Formula	Symmetry	Functional	Bulk modulus [GPa]
YTi3O6	Ia-3	r2SCAN+U	181